DFT results

HfF4(100), reaction Hf(NMe2)2* + F* + HNMe2(g) → Hf(NMe2)3* + HF(g) at a top Hf atom (originally bonded to 6 F), 1.52 nm² cell by r²SCAN+rVV10 (remark: not checked against measurements; a state may be metastable) -> reaction energy of the ligand's uptake 2.11 eV